When the reaction O-H* + HfCp(NMe2)3 → O-Hf(C5H5)(NMe2)2* + HNMe2 (HfCp(NMe2)3 = (cyclopentadienyl)tris(dimethylamido)hafnium) at a full inhibitor layer of butanoic acid (bound by nPrCOOH + OH* → C4H7O2* + H2O; 3.4 per nm²) on a-SiO2 with an OH site density of 4.1 sites/nm² (1.45 nm² surface unit cell) is calculated with r²SCAN+rVV10 (remark: not checked against measurements; one patch of a glass that a learned potential made; the separated products may be too high; the slab has a lower form), the ΔE, separated reactants → separated products is 0.02 eV.

When the reaction 1/2 S2(g) → S(surface) on Al(110) slab, initially bare, with S surface coverage of 6.7 atoms per square nanometre (surface unit cell of 0.90 nm²) is calculated with r²SCAN+rVV10 (remark: this method missed its lab check; a rebuilt layer, which a real surface needn't reach), the integral reaction energy at this coverage, averaged from zero coverage is -2.74 eV and the avg. reaction energy, initial coverage 4.4 nm⁻², final coverage as stated is -2.84 eV.

When I⁻ production by DEA to gas-phase InCl2I with InCl2 as the neutral fragment is calculated with r²SCAN-D4//ωB97X-D3(BJ) (remark: not checked against measurements), the 0 K thermochemical threshold energy is -0.44 eV.

We ran a mean-field microkinetic model on RPBE//rev-vdW-DF2 (worse than guessing on published processes) on thermal atomic layer deposition of Al3Sc from ScI3 followed by AlH(CH3)2 on the mixed Al/Sc-terminated Al3Sc(111) surface (doses: 10 Pa for 2 s then 100 Pa for 10 s, with 5 s purges) (remark: this model missed its lab check; saturation is unsure, as dense layers rebuild the surface; the cycles deposit an excess of the co-reactant's metal, off the film's composition, with solid C favoured; the co-reactant alone keeps depositing its own metal) and found that its net Al GPC at 300 °C is 1000 atoms/nm², its net Sc GPC at 300 °C is 0.20 atoms/nm², its net Al GPC at 400 °C is 3400 atoms/nm² and its net Sc GPC at 400 °C is 1.7 atoms/nm².

When polar orthorhombic Hf0.5Zr0.5O2 (space group 29) with a cation-site Ti fraction of 6.25% (film constrained in plane to the (001) net of the polar phase, biaxially strained by 0%, own lowest-energy orientation, alloy modeled by one Hf15Zr15Ti2O64 SQS) is calculated with r²SCAN+rVV10, the CN_eff(O) is 3.4 and the average bond distance of O to its bonded neighbors is 2.126 Å.

When a bilayer of WSSe (S-W-Se from the bottom) on MoSe2 midway between AbA BcB and AbA CaC stacking (registry given bottom first, anions in caps, strained to a shared lattice constant a) is calculated with HSE06-D3(BJ) on r²SCAN+rVV10 geometries (remark: not checked against measurements; sensitive to the layer spacing, which this method didn't relax), the energy relative to AbA BcB stacking is 32.42 meV per unit cell.

We ran LAK on r²SCAN geometries on bulk Si (Fd-3m) containing B_Si defects at a site fraction of 1.56% (7.7×10²⁰ cm⁻³) (neutral dopants on a regular lattice, r2SCAN cell of the dopant-free crystal, SOC off) (remark: not checked against measurements) and found that its penetration of the Fermi level into the valence band is 0.252 eV and its energy difference between the conduction band edge and the Fermi level (E_c − E_F) is 1.376 eV.

We ran r²SCAN+rVV10 on monoclinic Hf0.5Zr0.5O2, space group P21/c, with Ce substituted on 6.25% of the cation sublattice (film constrained in plane to the (001) net of the polar phase, biaxially strained by +2%, own lowest-energy orientation, alloy modeled by one Hf15Zr15Ce2O64 SQS) and found that its calculated density is 7.849 g/cc and its effective polar optical phonon frequency is 339 cm-1.